* TiZnSiO5 [Cc, monoclinic], point defect Bi(Si), 1 out of 4: LDA net spin moment of the cell 1 μB, largest spin moment on one atom 0.166 μB
* CuPdCo8Ni [Cm]: HSE06 (remark: doubtful: it relaxed to a cell whose proportions differ from the given one's by over 8%) formation energy -0.2 eV per atom
* YMg2As2, (11-20)-oriented film, around 11 Å in thickness, indices relative to the ordered structure's axes, outermost Mg exchanged for In: LDA density of states within about 0.2 eV of the Fermi level 0.313 states/eV per atom
* UOS [P4/nmm, tetragonal]: PBEsol+U net magnetic moment 0.7 μB per atom
* CaSb2 [Fddd, orthorhombic], point defect Bi(Sb) (next to 4 Ca and 8 Sb), 1 out of 16: r²SCAN (remark: doubtful: it includes the strain energy of another functional's geometry) substitution energy 0.1 eV
* RbSbS2 [P-1, triclinic], point defect N(S) (site 4 of 4), 1 out of 16: DSH (remark: doubtful) calculated widest gap near the Fermi level 2.157 eV
* In2SnGeTe4 [P2/m], neutral Ge vacancy, 32-atom cell: HISS density of states within about 0.4 eV of the Fermi level 0.314 states/eV per atom
* Tl4CsI5 [Immm, orthorhombic]: r²SCAN formation energy -1.1 eV per atom
* CoO2 [R-3m, rhombohedral], freestanding sheet, 1 monolayer: rVV10 density of states within about 0.2 eV of the Fermi level 0.739 states/eV per atom, spin polarisation near the Fermi level -86.38 %, largest spin moment on one atom 0.730 μB
* Mg5Zn2In [Fmmm], Au substituting for In, 1 in 4: r²SCAN (remark: doubtful: the k-mesh, or the interpolation on it, may be too coarse) lattice constant a 9.907 Å, lattice constant b 10.10 Å
* RhIrSr6C6P4N2 [Pm, monoclinic]: N12 (remark: doubtful: the gap is so narrow that the bands may be inverted) hole mass (harmonic mean over directions) 1.298 m_e
* ordered ZnS0.25Te0.75 [R3m, rhombohedral], point defect P(Te) (site 2 of 3), 1 out of 12: r²SCAN calculated widest gap near the Fermi level 1.119 eV, calculated gap between filled and empty levels 0.000 eV